Computed values

With rev-vdW-DF2, we obtain for Al(MeCp)I2 adsorbed on Al/Sc-terminated Al3Sc(111) a shortest bond from adsorbate Al to surface Al of 2.58 Å, a shortest bond from adsorbate Al to surface Sc of 3.19 Å, a shortest bond from adsorbate C to surface Sc of 2.65 Å, a shortest bond from adsorbate I to surface Sc of 3.05 Å, a longest C-C bond length within the adsorbate of 1.49 Å and a Al-C bond length within the adsorbate of 2.09 Å.